First-principles data

| Crystal | Space group | Theory | Remark | Calculated band gap [eV] |
|---|---|---|---|---|
| Ta4Nb4CoRu | Cmmm | PBEsol | doubtful: it relaxed to a cell whose proportions differ from the given one's by over 8% | 0.00 |
| TiNbSi4C6 | Pmm2 | HISS | - | 0.00 |
| LiSr2NS | P4/mmm | TPSS | - | 0.29 |
| GeBiSe3 | P-31m | optB88-vdW | - | 0.18 |